## Sr$_3$LaBi$_3$ [P2$_1$3, No. 198], temperature: 600, carriers: electrons, doping: 19
r2SCAN results
thermoelectric power factor (PF) anisotropy ratio, best/worst axis, with electron doping optimised for the best axis (AMSET, T = 600 K): 1.0
ZT at optimal n-type doping (T = 600 K, assumed κ$_L$): 0.46
electron deformation potential: 2.0 eV
high-frequency dielectric constant ε$_∞$ used in the AMSET calculation: 12.4

## KVCl6 [I-4]
r2SCAN+rVV10 results
bulk elastic modulus: 13 GPa

## LuS$_2$ [Pnma, No. 62], (001) surface
r2SCAN+rVV10 results
remark: perhaps lowered by a distortion
surface energy: 0.70 J/m^2

## Ca$_2$Mg(CO$_3$)$_3$ [P31c, No. 159], (0001) surface
r2SCAN results
surface energy: 0.80 J/m^2

## Bi$_4$Ni$_2$O$_9$ [P2$_1$/c, No. 14]
r2SCAN+U results
atomic volume: 13.0 Å3/atom

## PdPt$_2$Al$_6$ [P-3m1, No. 164]
r2SCAN results
magnetic moment: 0.00 Bohr magnetons per atom

## Cu$_2$GeO$_3$ [C2/c, No. 15], temperature: 300
Boltzmann equation in r2SCAN results
mean κ$_{lat}$ at T = 300 K obtained by solving the phonon Boltzmann equation with r2SCAN force constants: 8.55 W m-1 K-1
minimum over directions of the r2SCAN lattice thermal conductivity (LTC) at 300 K: 4.80 W m-1 K-1
κ$_L$,max/κ$_L$,min (r2SCAN, 300 K): 2.4
average frequency-normalised phonon broadening at 300 K at the r2SCAN level: 1.7 %
off-diagonal fraction κ$_{OD}$/κ$_L$ at 300 K (BTE, r2SCAN): 4.41 %

## potassium ditelluride [Pbam, No. 55]
r2SCAN+rVV10 with independent particles and HSE06's gap, at long wavelengths results
IPA birefringence Δn(0) in the static limit: 0.925
index of refraction n(λ → ∞) at the independent-particle level: 2.56